Simulation summary

Task: estimate the rev-vdW-DF2 result for the reaction Mo((CH3)3CN)* → Mo* + (CH3)3CN* on Mo/N-terminated β-Mo2N(001) (remark: the barrier may be too low, as DFT didn't follow the whole path).
Answer: breaking Mo-N bond distance at the TS 2.71 Å, TS imaginary mode frequency with a frozen slab (absolute value) 53 1/cm, net atomic Bader charges summed over the adsorbate in the transition state -0.60 e and zero-point vibrational energy correction to the forward reaction barrier 0.00 eV